DFT results

At the r²SCAN level, TiMo3B8 (P6/mmm) shows a shear modulus of 176 GPa and an E of 442 GPa. According to r²SCAN, HgPt (P4/mmm, no. 123) has a shear modulus of 36 GPa and an E of 102 GPa. According to r²SCAN, TcRuO4 (P21, no. 4) has a shear modulus of 113 GPa and an E of 288 GPa. According to r²SCAN, orthorhombic CoSe2 has a shear modulus of 52 GPa and an E of 133 GPa. At the r²SCAN level, NbFeTe (F-43m, no. 216) shows a shear modulus of 51 GPa and an E of 135 GPa. According to r²SCAN, AlFeMn (P63/mmc, no. 194) has a shear modulus of 89 GPa and an E of 219 GPa. According to r²SCAN, W2B (I4/mcm, no. 140) has a shear modulus of 168 GPa and an E of 435 GPa. At the r²SCAN+U level, CoO2 (I-42d) shows a shear modulus of 10 GPa and an E of 21 GPa. At the r²SCAN+rVV10 level, chalcopyrite InLiSe2 (I-42d, no. 122) shows a shear modulus of 15 GPa and an E of 39 GPa. At the r²SCAN+rVV10 level, NiMnTi2Ge2 (Pmn21, no. 31) shows a shear modulus of 82 GPa and an E of 208 GPa. At the r²SCAN level, Cr16CoBeCd6S32 (P3m1, no. 156) shows a shear modulus of 37 GPa and an E of 98 GPa. At the r²SCAN level, MgBi2PbO8 (P-1, no. 2) shows a shear modulus of 65 GPa and an E of 168 GPa. According to r²SCAN, CuSrF6 (P-1, no. 2) has a shear modulus of 23 GPa and an E of 60 GPa. At the r²SCAN+U level, MnNiLiO4 (Imma, no. 74) shows a shear modulus of 69 GPa and an E of 177 GPa. According to r²SCAN, β-Mn-type Al2Mo3C has a shear modulus of 91 GPa and an E of 241 GPa. According to r²SCAN+U, CoNiO3 (Fddd, no. 70) has a shear modulus of 76 GPa and an E of 192 GPa. According to r²SCAN+rVV10, Mo2AgAsS3 (Pm, no. 6) has a shear modulus of 26 GPa and an E of 67 GPa. At the r²SCAN level, Ru3LuB2 (P6/mmm, no. 191) shows a shear modulus of 114 GPa and an E of 295 GPa. According to r²SCAN, Ru3ErO9 (R-3m, no. 166) has a shear modulus of 48 GPa and an E of 128 GPa. According to r²SCAN, Mn2HgCd (P4/mmm) has a shear modulus of 30 GPa and an E of 81 GPa. At the r²SCAN+rVV10 level, K2TiO2S (Cmcm) shows a shear modulus of 26 GPa and an E of 66 GPa. According to r²SCAN+rVV10, SrGa2BiAs (C2/m) has a shear modulus of 32 GPa and an E of 79 GPa. According to r²SCAN, Co2Fe8Ba5As10 (I4/m, no. 87) has a shear modulus of 34 GPa and an E of 85 GPa. At the r²SCAN level, Al3BO6 (P-1, no. 2) shows a shear modulus of 160 GPa and an E of 386 GPa. At the r²SCAN level, W3AlN5 (Pmn21, no. 31) shows a shear modulus of 176 GPa and an E of 437 GPa. According to r²SCAN, CoRh3O6 (R3) has a shear modulus of 123 GPa and an E of 318 GPa. At the r²SCAN level, FeInZr2AsO5 (P21/c) shows a shear modulus of 47 GPa and an E of 126 GPa. According to GGA-PBEsol, Co3FeLu4C4 (P-4m2, no. 115) has a shear modulus of 74 GPa and an E of 191 GPa. According to r²SCAN, Tc2Mo2Li3NaO12 (Pn-3, no. 201) has a shear modulus of 108 GPa and an E of 264 GPa. According to r²SCAN+rVV10, Be2BO6N (Ama2, no. 40) has a shear modulus of 30.5 GPa and an E of 82.3 GPa. At the r²SCAN level, CaCo2P2 (I4/mmm) shows a shear modulus of 87 GPa and an E of 202 GPa. According to r²SCAN, Zr2MgYSrN5 (R3m, no. 160) has a shear modulus of 110 GPa and an E of 272 GPa.